Simulation summary

Compound & Space group & Theory & Result \\
\hline
monoclinic Ba$_3$Th$_2$ZrAs$_6$ & C2/m, No. 12 & r²SCAN+rVV10 & electric field gradient V$_{zz}$ at Th 5.69 ×10²¹ V/m²; Th quadrupolar asymmetry parameter η$_Q$ 0.02; magnitude of the Th quadrupole coupling constant 428 MHz; highest pure quadrupole resonance frequency of thorium 128 MHz; electric field gradient V$_{zz}$ at Zr 0.185 ×10²¹ V/m²; Zr quadrupolar asymmetry parameter η$_Q$ 0.21 \\
tetragonal LiLuOSe & P4/nmm, No. 129 & r2SCAN & electric field gradient V$_{zz}$ at Se -1.48 ×10²¹ V/m²; Se quadrupolar asymmetry parameter η$_Q$ 0.00 \\
tetragonal ScAu$_2$Sb & P4/mmm, No. 123 & r2SCAN & electric field gradient V$_{zz}$ at Sc 0.31 ×10²¹ V/m²; Sc quadrupolar asymmetry parameter η$_Q$ 0.00; magnitude of the Sc quadrupole coupling constant 1.63 MHz; highest pure quadrupole resonance frequency of scandium 0.350 MHz; electric field gradient V$_{zz}$ at Sb 45.0 ×10²¹ V/m²; Sb quadrupolar asymmetry parameter η$_Q$ 0.00 \\
beta-MnO2 & P42/mnm & r²SCAN+U & electric field gradient V$_{zz}$ at Mn 1.13 ×10²¹ V/m²; Mn quadrupolar asymmetry parameter η$_Q$ 0.65; magnitude of the Mn quadrupole coupling constant 9.04 MHz; highest pure quadrupole resonance frequency of manganese 2.54 MHz; electric field gradient V$_{zz}$ at O -11.4 ×10²¹ V/m²; O quadrupolar asymmetry parameter η$_Q$ 0.30 \\
La3Mg2Sb3O14 & R-3m & r2SCAN & electric field gradient V$_{zz}$ at La -9.74 ×10²¹ V/m²; La quadrupolar asymmetry parameter η$_Q$ 0.85; magnitude of the La quadrupole coupling constant 48.5 MHz; highest pure quadrupole resonance frequency of lanthanum 9.60 MHz; electric field gradient V$_{zz}$ at Sb -15.9 ×10²¹ V/m²; Sb quadrupolar asymmetry parameter η$_Q$ 0.07 \\
tetragonal Y$_2$Rh$_3$PdGe$_4$ & P$\bar{4}$m2, No. 115 & r2SCAN & electric field gradient V$_{zz}$ at Y 3.21 ×10²¹ V/m²; Y quadrupolar asymmetry parameter η$_Q$ 0.18; electric field gradient V$_{zz}$ at Pd 2.08 ×10²¹ V/m²; Pd quadrupolar asymmetry parameter η$_Q$ 0.00; magnitude of the Pd quadrupole coupling constant 33.1 MHz; highest pure quadrupole resonance frequency of palladium 9.94 MHz \\
C8H6O6Pb & P-1 & r²SCAN+rVV10 & electric field gradient V$_{zz}$ at Pb 18.1 ×10²¹ V/m²; Pb quadrupolar asymmetry parameter η$_Q$ 0.68 \\
ErCuSi & P63/mmc & r2SCAN & electric field gradient V$_{zz}$ at Cu 7.14 ×10²¹ V/m²; Cu quadrupolar asymmetry parameter η$_Q$ 0.00; magnitude of the Cu quadrupole coupling constant 38.0 MHz; highest pure quadrupole resonance frequency of copper 19.0 MHz; electric field gradient V$_{zz}$ at Si 0.48 ×10²¹ V/m²; Si quadrupolar asymmetry parameter η$_Q$ 0.00 \\
orthorhombic EuFe$_2$Al$_8$ & Pbam, No. 55 & r2SCAN & electric field gradient V$_{zz}$ at Eu -8.23 ×10²¹ V/m²; Eu quadrupolar asymmetry parameter η$_Q$ 0.42; magnitude of the Eu quadrupole coupling constant 180 MHz; highest pure quadrupole resonance frequency of europium 52.2 MHz \\
BaLaCuRuO6 & I-4 & r²SCAN+U & electric field gradient V$_{zz}$ at Ba -3.80 ×10²¹ V/m²; Ba quadrupolar asymmetry parameter η$_Q$ 0.00; magnitude of the Ba quadrupole coupling constant 21.7 MHz; highest pure quadrupole resonance frequency of barium 10.8 MHz; electric field gradient V$_{zz}$ at La -13.6 ×10²¹ V/m²; La quadrupolar asymmetry parameter η$_Q$ 0.00 \\
TiNbMoPd & P4mm & r2SCAN & electric field gradient V$_{zz}$ at Pd -6.94 ×10²¹ V/m²; Pd quadrupolar asymmetry parameter η$_Q$ 0.00; magnitude of the Pd quadrupole coupling constant 111 MHz; highest pure quadrupole resonance frequency of palladium 33.2 MHz \\
trigonal CsNa$_2$Bi & P$\bar{3}$m1, No. 164 & r²SCAN+rVV10 & electric field gradient V$_{zz}$ at Cs -1.93 ×10²¹ V/m²; Cs quadrupolar asymmetry parameter η$_Q$ 0.00; magnitude of the Cs quadrupole coupling constant 0.160 MHz; highest pure quadrupole resonance frequency of cesium 0.034 MHz; electric field gradient V$_{zz}$ at Bi 4.03 ×10²¹ V/m²; Bi quadrupolar asymmetry parameter η$_Q$ 0.00 \\